Calculated properties

gas-phase dissociative electron attachment e⁻ + ZnEt(NHtBu) → ZnEt⁻ + NHtBu / PBE0-D3(BJ)//ωB97X-D3(BJ) (remark: not checked against measurements) / reaction threshold energy from thermochemistry at 0 K: 2.45 eV
dissociative electron capture by gaseous CH2FCF3 to form atomic fluorine and CH2FCF2⁻ (a loose cluster of fragments), parent molecule: 1,1,1,2-tetrafluoroethane / B2GP-PLYP-D3(BJ)//ωB97X-D3(BJ) (remark: not checked against measurements) / reaction threshold energy from thermochemistry at 0 K: 3.06 eV
process SeF5(g) + e⁻ → SeF4(g) + F⁺(g) + 2e⁻ / ωB97M-V//ωB97X-D3(BJ) (remark: not checked against measurements) / reaction threshold energy from thermochemistry at 0 K: 18.65 eV
process AlHI(g) + e⁻ → AlH(g) + I⁺(g) + 2e⁻ / ωB97M-V//ωB97X-D3(BJ) (remark: not checked against measurements) / reaction threshold energy from thermochemistry at 0 K: 12.31 eV
gas-phase DEA reaction CFClBr + e⁻ → CFBr + Cl⁻ / CCSD(T)//ωB97X-D3(BJ) (remark: not checked against measurements) / reaction threshold energy from thermochemistry at 0 K: -1.04 eV
gas-phase dissociative ionization e⁻ + TaMe4 → TaMe3 + CH3⁺ + 2 e⁻ / B2GP-PLYP-D3(BJ)//ωB97X-D3(BJ) (remark: not checked against measurements; a structure keeps a stray imaginary mode; a ground state's spin is unsure) / reaction threshold energy from thermochemistry at 0 K: 12.82 eV
the gas-phase dissociative ionization e⁻ + TeF → Te + F⁺ + 2 e⁻ / ωB97M-V//ωB97X-D3(BJ) (remark: not checked against measurements) / reaction threshold energy from thermochemistry at 0 K: 20.93 eV
gas-phase dissociative ionization e⁻ + Cu(OH)(dmap) → Cu(dmap)⁺ + OH + 2 e⁻, dmap: 1-dimethylamino-2-propoxo / r2SCAN-D4//ωB97X-D3(BJ) (remark: not checked against measurements) / reaction threshold energy from thermochemistry at 0 K: 10.29 eV
the gas-phase dissociative ionization e⁻ + (CF3)2CHOH → CF3CHCF3 + OH⁺ + 2 e⁻, parent molecule: hexafluoroisopropanol / PBE0-D3(BJ)//ωB97X-D3(BJ) / reaction threshold energy from thermochemistry at 0 K: 16.86 eV
the gas-phase ion-pair formation e⁻ + GeH3(OtBu) → GeH2(OtBu)⁺ + H⁻ + e⁻ / ωB97M-V//ωB97X-D3(BJ) (remark: not checked against measurements) / reaction threshold energy from thermochemistry at 0 K: 9.64 eV
gas-phase ion-pair formation e⁻ + W(CO)(NH3) → W(NH3)⁻ (as loosely held pieces) + CO⁺ + e⁻ / r2SCAN-D4//ωB97X-D3(BJ) (remark: not checked against measurements) / reaction threshold energy from thermochemistry at 0 K: 15.44 eV
the gas-phase dissociative ionization e⁻ + YCl3(CO) → YCl3 + CO⁺ + 2 e⁻ / B2GP-PLYP-D3(BJ)//ωB97X-D3(BJ) (remark: not checked against measurements) / reaction threshold energy from thermochemistry at 0 K: 14.69 eV